RbAgBr3 (I4/m), neutral O interstitial, 30-atom cell
functional: mTASK
density of states within about 0.4 eV of the Fermi energy: 0.223 states/eV per atom

Ti3AlN2 (P6_3/mmc, no. 194), neutral missing N atom, supercell of 48 atoms
functional: r2SCAN
density of states within about 0.4 eV of the Fermi energy: 0.453 states/eV per atom

TiV3S8 (Immm, no. 71)
functional: MS-PBEl
density of states within about 0.4 eV of the Fermi energy: 0.644 states/eV per atom

Ag2Cu3Al2 (R3m, no. 160), neutral missing Ag atom (next to 9 Ag and 3 Cu), supercell of 28 atoms
functional: PBEsol
density of states within about 0.4 eV of the Fermi energy: 0.319 states/eV per atom

Sc12In3Sn (P4/mmm, no. 123), Pb on the In site (site 1 of 2), 1 of 6 replaced
functional: LDA
remark: doubtful: the average over energy may be far from the value at the Fermi level itself, and can even change the other way
density of states within about 0.4 eV of the Fermi energy: 1.525 states/eV per atom

W2N3, C on the N site (3-fold site) in a sheet, 1 of 21 replaced
functional: PBEsol
density of states within about 0.4 eV of the Fermi energy: 0.397 states/eV per atom

TiWNiCu (P4mm, no. 99)
functional: PBEsol
remark: doubtful: the average over energy may be far from the value at the Fermi level itself, and can even change the other way
density of states within about 0.4 eV of the Fermi energy: 0.928 states/eV per atom

SrAu3Ag2 (P6/mmm, no. 191), neutral Ag-on-Au antisite, supercell of 36 atoms
functional: r2SCAN
density of states within about 0.4 eV of the Fermi energy: 0.371 states/eV per atom

La2YGaN (P4/mmm, no. 123), neutral missing N atom, supercell of 30 atoms
functional: PBEsol
density of states within about 0.4 eV of the Fermi energy: 0.684 states/eV per atom

ZrWMoN2 (Cc)
functional: r2SCAN
density of states within about 0.4 eV of the Fermi energy: 0.403 states/eV per atom

Sr2MgRh4Ge3 (C222), Al substituting for Ge (4-fold site), 1 in 9
functional: r2SCAN+SOC
density of states within about 0.4 eV of the Fermi energy: 0.387 states/eV per atom

NbB3 (C2/c), W substituting for Nb, 8.33% W
functional: HSE06
density of states within about 0.4 eV of the Fermi energy: 0.200 states/eV per atom